[HSE06] ZnN2O2F4 (C2/m): calculated band gap = 3.03 eV
[GGA-PBEsol] Ta2Nb4InSn (Pmmm): net moment = 0.00 μB per atom
[r²SCAN] Lu6Th2V5Re3B32 (Pm): shear modulus = 206 GPa, Young's modulus = 474 GPa
[G0W0@r2SCAN] purple plague (AuAl2) (Fm-3m): lifetime of electrons at 2 eV by G0W0 = 16.4 fs, inelastic mean free path of electrons at 2 eV by G0W0 = 12.2 nm, inelastic mean free path of electrons at 5 eV by G0W0 = 3.8 nm, lifetime of holes at 2 eV by G0W0 = 6.3 fs, inelastic mean free path of holes at 2 eV by G0W0 = 6.1 nm